When the reactant complex of the gas-phase ligand exchange MoO2(acac)2 + BH3 → MoH(O)2(acac) + BH2OC(CH3)(CHC(CH3)(O)) (singlet; acac: acetylacetonate) is calculated with PW6B95-D3(BJ)//ωB97X-D3(BJ) (remark: not checked against measurements), the enthalpy at 298 K relative to the separated reactants is -88.9 kJ/mol.
When the reactant complex of the gas-phase protolysis Ga(C2H5)F2 + HF → GaF3 + C2H6 (singlet) is calculated with PW6B95-D3(BJ)//ωB97X-D3(BJ) (remark: not checked against measurements), the enthalpy at 298 K relative to the separated reactants is -44.3 kJ/mol.